Compound, Space group, Theory, K_0 [GPa]
ScSe8Zr4, "R-3m, no. 166", r2SCAN, 57
Nd2B5, C2/c, r2SCAN, 120
La3P2S, "Immm, no. 71", r²SCAN+rVV10, 82
Tm5Ir2, C2/c, r2SCAN, 79
MgNiY2, "P4/mmm, no. 123", r2SCAN, 56
potassium hexaiodorhenate, "P2_1/c, no. 14", r²SCAN+rVV10, 14
Be2CsH5, "P4_132, no. 213", r2SCAN, 24
AuCaO6Pt2, "Cmmm, no. 65", r2SCAN, 192
As2In2Mg, "P6_3/mmc, no. 194", r2SCAN, 55
Mg2Ag8Sb, C2/m, r2SCAN, 85
Ag3TiZn4, "P4/mmm, no. 123", r2SCAN, 109
Au3MgY2, "P-3m1, no. 164", r2SCAN, 89
MnNi2Rh, "P4/mmm, no. 123", r2SCAN, 175
CuGa2Y, "Cmmm, no. 65", r2SCAN, 95
AgCrSe3Sr, "P2_1/m, no. 11", r2SCAN, 54
Mo2NiPt, Pmmn, r2SCAN, 277